Computed values

1. HfMoW2Si4 [Pmmm]: DFT (PBEsol) calculated band gap E_g 0.00 eV
2. PdNiIn4 [P4/mmm], on the lattice of PdAuIn4: r2SCAN meta-GGA calculated band gap E_g 0.00 eV
3. Rh2Si2U [Fmmm], biaxial ε_∥ = +2.25%, (110) plane: TM calculated band gap E_g 0.00 eV
4. ordered CsLaTe0.5Se1.5 [P3m1], +3% biaxial strain parallel to (11-20), zero out-of-plane strain: evGW0@r2SCAN calculated band gap E_g 2.94 eV
5. ordered Sn0.8Si0.2C [R3m]: rev-vdW-DF2 calculated band gap E_g 0.00 eV
6. BaCF [C2/m], +4.5% [100]/[010] shear strain: HSE06 hybrid DFT calculated band gap E_g 4.56 eV
7. As2BaPt [Cmcm]: AM05 calculated band gap E_g 0.00 eV
8. C2H12F6N6Ti [C2/m], biaxial ε_∥ = +2.4%, (001) plane: r2SCAN0 calculated band gap E_g 5.74 eV